Q: What does r2SCAN+rVV10//rev-vdW-DF2 give for the reaction Mo(C6H6)(CO)3* → Mo(cyclo[CCHCHCHCHCH])(CO)3* + H* on Mo(110) precovered with 11.4 O per nm² (1.75 nm² cell) (remark: the same calculation in rev-vdW-DF2 missed its lab check on clean surfaces' barriers; the layer has a lower arrangement that the search missed; the layer rearranges into a higher form than its reference, and a lower one may exist; any barrier to entering the layer is left out)?
A: The transition-state energy referenced to the vapour-phase reactant is -0.48 eV.

Task: estimate the hybrid DFT (HSE06) result for Zn-on-Al substitutional defect near the amorphous Al2O3/amorphous InGaZnO4 heterointerface (a-InGaZnO4 side, 0.0 Å from interface 1, site with 5 O nearest neighbors) (remark: one site in one model; involves a charge at which the stack's own anions bond to each other; this method missed its lab check).
Answer: U_eff (q = 0) -0.75 eV

Task: estimate the DFT (r2SCAN) result for ordered Mg-for-Si substitution (1 per 16 Si sites) in Si (silicon) (#227) (F-43m Si15Mg simulation cell, zero net charge) (remark: good to about 1 Å³).
Answer: volume change per Mg atom relative to the pure host 11.1 Å^3

Q: What does ωB97X-D3(BJ) give for the reactant complex of the gas-phase ligand exchange Rh(Me-amd)(CO)2 + Zn(C2H5)2 → Rh(C2H5)(CO)2 + Zn(Me-amd)(C2H5) (singlet; Me-amd: N,N'-dimethylacetamidinate)?
A: The Rh–N distance (bond broken in the reaction) is 2.06 Å, the Rh–N Mayer BO (bond cleaved in the reaction) is 0.77, the Zn–C distance (bond broken in the reaction) is 1.99 Å, the Zn–C Mayer BO (bond cleaved in the reaction) is 0.97, the rhodium–carbon distance for the bond that the reaction forms is 3.77 Å and the Mayer bond order of the Rh–C bond formed in the reaction is 0.00.